With HSE06, we obtain for AuF [P2₁/m] an ε_∞ of 12.3, a refractive index of 3.50, a birefringence magnitude of 2.778, a reflectivity below the band gap of 0.309 and an α_el of 5.51 Å³ per formula unit.

With HSE06 with spin–orbit coupling, we obtain for CuScTiS4 [Imma] an intrinsic electron or hole concentration at room temperature of 1.1e+16 cm^-3, an intrinsic electron or hole concentration at 600 K of 9.4e+17 cm^-3 and an intrinsic electron or hole concentration at 900 K of 6.7e+18 cm^-3.

With r2SCAN, we obtain for La₂OSeF₂ [R-3m] a vibrational free energy at 50 K of 39 meV per atom, a vibrational free energy at 100 K of 36 meV per atom, a vibrational free energy at 200 K of 20 meV per atom, a vibrational free energy at 298 K of -6 meV per atom, a vibrational free energy at 600 K of -127 meV per atom and a vibrational free energy at 1000 K of -345 meV per atom.

With r2SCAN, we obtain for BiGa₈As₇ [F-43m] (at T = 600 K) a phonon frequency below which 50% of the heat is carried of 48 cm^-1 and a phonon frequency below which 90% of the heat is carried of 115 cm^-1.